Calculated properties

Task: estimate the PBEsol+SOC result for the Ta_La defect in rhombohedral LaAlO3 (R-3c) (1 in 8) (remark: doubtful).
Answer: total spin moment per cell 1.884 μB, maximum local spin moment 1.182 μB and maximum on-site orbital magnetic moment (absolute value) 0.561 μB